{"compound": "F-43m GaSb host with selenium incorporated at 1.56% of the antimony lattice positions (2.7×10²⁰ cm⁻³)", "system": "ordered array of neutral impurities with -43m local symmetry, at the pure host's r2SCAN+rVV10 lattice parameters", "method": "r2SCAN meta-GGA", "remark": "not checked against measurements", "average Se nearest-neighbor distance [Å]": 2.613, "displacement of the Se atom from its ideal lattice site [Å]": 0.00, "average first-shell distance around the replaced atom in the undoped lattice [Å]": 2.643}